First-principles data

tetragonal PbTiO3 in P4mm, Cl on O's site, on the 1b site with 1 Ti neighbours at a mean 1.76 Å | DD-RSH-CAM | distance from the Cl atom to its nearest neighbour, Ti (charge +1) 2.40 Å | displacement of the Cl atom from the lattice site (charge +1) 0.02 Å | distance from the Cl atom to its nearest neighbour, Ti (charge 0) 2.36 Å | displacement of the Cl atom from the lattice site (charge 0) 0.03 Å
cubic SrTiO3 in Pm-3m, Cl on O's site | HSE06 | distance from the Cl atom to its nearest neighbour, Ti (charge +1) 2.32 Å | displacement of the Cl atom from the lattice site (charge +1) 0.29 Å